{"compound": "tungsten monocarbide", "space_group": "#187", "system": "randomly distributed S_C substitutional defects, 2.9 defects per 100 lattice sites, i.e. 6% of the C sublattice", "method": "DFT-PBEsol", "typical nearest-neighbour S–S separation [Å]": 5.24, "typical dNN(S→C) [Å]": 2.84, "typical dNN(S→W) [Å]": 2.29, "typical nearest-neighbour C–C separation [Å]": 2.84, "typical dNN(C→W) [Å]": 2.17, "typical nearest-neighbour W–W separation [Å]": 2.81}
{"compound": "hafnium mononitride", "space_group": "#225", "system": "randomly distributed S_N substitutional defects, 2.9 defects per 100 lattice sites, i.e. 6% of the N sublattice", "method": "DFT-PBEsol", "typical nearest-neighbour S–S separation [Å]": 4.87, "typical dNN(S→N) [Å]": 3.16, "typical dNN(S→Hf) [Å]": 2.43, "typical nearest-neighbour N–N separation [Å]": 3.15, "typical dNN(N→Hf) [Å]": 2.25, "typical nearest-neighbour Hf–Hf separation [Å]": 3.09}